DFT results

| crystal | symmetry | case | theory | mean of the two principal surface stresses (tension positive) [N/m] |
|---|---|---|---|---|
| ScTi2Ga4 | I4/mmm | (101) surface, ending in 2 Ga over Ti | r2SCAN | 1.5 |
| intermetallic TaRh2(013) slab | No. 62 | TaRh2-terminated, with TaRh2 beneath | r2SCAN | 2.8 |
| Ru2CrGe | Fm-3m | (111) surface, ending in half a plane of Ge over Ru | r2SCAN | 1.6 |
| Ti3GeC | Cmcm | (130) surface, ending in Ge over 3 Ti | r2SCAN | 2.4 |
| chromium titanium sulfide CrTi2S6 | No. 12 | (10-1)-oriented surface, S-terminated, with S, Ti and S beneath | r²SCAN+rVV10 | -0.3 |
| Cu2CoSnSe4 | I-42m | (001) surface, ending in half a plane of Cu over 2 Se | r2SCAN | 0.0 |
| YVOSe2 | C2/m | (20-1) surface, ending in half a plane of V over Se | r2SCAN | -0.2 |
| NbIr | Pmma | (001) surface, ending in Nb over 2 Ir | r2SCAN | 2.4 |
| cerium ruthenium boride CeRu2B2 | No. 70 | (010)-oriented surface, B-terminated, with CeRu2 beneath | r2SCAN | 2.2 |
| Sc6AsS5 | C2/m | (131) surface, ending in Sc6AsS5 over Sc6AsS5 | r2SCAN | 1.9 |
| barium copper fluoride BaCuF4 | No. 36 | (010)-oriented surface, F-terminated, with F and Ba beneath | r2SCAN | 0.6 |
| intermetallic Y2Au2In(201) slab | No. 127 | Au-terminated, with Y beneath | r2SCAN | 0.8 |
| α-Mg3Bi2(01-11) slab | - | Bi-terminated, with Mg beneath | r²SCAN+rVV10 | -0.1 |
| omega-phase Zr(10-11) slab | - | Zr-terminated, with Zr and Zr beneath | r2SCAN | 2.1 |
| MnP-type IrSi(011) slab | No. 62 | Si-terminated, with Ir beneath | r2SCAN | -1.0 |
| strontium silver germanide SrAg2Ge2 | No. 139 | (001)-oriented surface, terminated by a half-occupied layer of Ag, with Ge beneath | r2SCAN | 0.2 |